Calculated properties

[DFT-PBEsol] monoclinic sodium aurate (C2/m): computed direct band gap = 1.563 eV
[DFT-r2SCAN] triclinic SiGeS3Se (P1) (remark: doubtful: it includes the strain energy of another functional's geometry): E_mix (ref. Si2S3Se and Ge2S3Se, both Cm) = 5.797 meV/atom
[rVV10] triclinic Cu2TeI5Br (P1): atomic volume = 35 Å³ per atom
[DFT-PBEsol] hexagonal RuYP (P-62m): elastic stiffness constant C33 = 284.5 GPa, elastic stiffness constant C44 = 103.9 GPa, ν_VRH = 0.267, longitudinal acoustic velocity (polycrystalline average) = 6.189 km/s, aggregate shear-wave velocity VS = 3.488 km/s, θD^el = 453.9 K